gas-phase reaction TaMe5 + NH3 → TaMe4(NH2) + CH4; transition-state theory on CCSD(T)//PBE0-D3(BJ) (remark: not checked against measurements; the barrier from the reactants' complex may be much higher); log10 of the effective first-order rate constant in s⁻¹ for 100 Pa of coreactant at 200 °C -2.5; log10 of the effective first-order rate constant in s⁻¹ for 100 Pa of coreactant at 300 °C -1.7; log10 of the effective first-order rate constant in s⁻¹ for 100 Pa of coreactant at 400 °C -1.1